Simulation summary

Compound & Space group & Case & Theory & Remark & Formation energy per atom [eV/atom] \\
\hline
NiMnPdCo & R$\bar{3}$m & periodic 2/2 multilayer & DFT-r2SCAN & doubtful & -0.01 \\
Sn$_2$Au$_5$Cu$_5$ & P2 & periodic 1/1 multilayer & LAK & doubtful: it includes the strain energy of another functional's geometry & 0.06 \\